Computed values

According to r²SCAN+U, orthorhombic URb5F9 in Cmc2_1, No. 36 has a sizes of spin moments (with spin-orbit coupling, U) of 1.60 μB and a net spin moment (with spin-orbit coupling) of 1.90 μB per formula unit. At the r²SCAN+rVV10 level, Cs2Zn2PuTe4 in C2/m shows a sizes of spin moments (with spin-orbit coupling, Pu) of 5.14 μB and a net spin moment (with spin-orbit coupling) of 5.52 μB per formula unit. According to r²SCAN+rVV10, MnCr3Te8 in R-3m has a sizes of spin moments (with spin-orbit coupling, Mn) of 3.52 μB, a sizes of spin moments (with spin-orbit coupling, Cr) of 2.98 μB, a sizes of spin moments (with spin-orbit coupling, Te) of 0.19 μB and a net spin moment (with spin-orbit coupling) of 10.79 μB per formula unit. According to r²SCAN+rVV10, monoclinic V2TeSe3 in Pm, No. 6 has a sizes of spin moments (with spin-orbit coupling, V) of 1.36 μB and a net spin moment (with spin-orbit coupling) of 2.52 μB per formula unit.